First-principles data

| formula | case | theory | remark | result |
|---|---|---|---|---|
| Ga-Zn-O in the amorphous phase (Ga:Zn at. ratio 1:1) | O atom (bonded to 2 Ga and 1 Zn at 1.84 to 1.97 Å), defect-free, quenched sample 7 | LAK on r²SCAN geometries | such values missed their lab check; a learned potential made the glass | C_Q (e²qQ/h) of ¹⁷O 4.25 MHz |
| a-InGaZnO (In:Ga:Zn = 2:3:1) | O atom (bonded to 2 In and 1 Ga; 2.51 Å from the defect) at an O vacancy (charge +2; the missing O was bonded to 3 In and 1 Ga; nearest metals In at 2.4 Å, In at 2.4 Å, In at 2.5 Å, Ga at 2.6 Å and Ga at 2.6 Å) | DFT-r2SCAN | not checked against measurements; a learned potential made the glass; includes a lasting rearrangement of the glass; without the cell's charged background, about 0.2 eV higher per unit of positive charge; with the core hole its sign may differ | ΔE_B(O 1s, initial state) with respect to the pristine-film O average 0.41 eV; initial-state O 1s core-level binding energy shift relative to the same atom in the defect-free structure 0.56 eV |
| clean α-Al2O3(0001) surface | Cl atom (bonded to W; Cl-W 2.27 Å) of intact adsorbed WOCl4, coverage 0.73 per nm² | r²SCAN+rVV10 | partly dissociated, with a bond stretched by over 18%; at best metastable, as a reacted form is lower; a bond of the surface opens | z − z(top heavy atom of the adsorbate-free surface) 3.0 Å |
| intermediate that forms as the OH⁻ ion splits the In–As bond of an aqueous In(OH)2(H2O)-AsH2 cluster used to model InAs | 1 further explicit water, etchant at 1 mol/L, hydrolysis; at this point: with the bond broken and no new group other than water on the metal | ωB97M-V/SMD//B3LYP-D4 | - | WBI(In–As_leaving) 0.06; IAO charge on the central In atom 1.56 e; charge of the departing As atom in the intrinsic atomic orbital basis -0.66 e |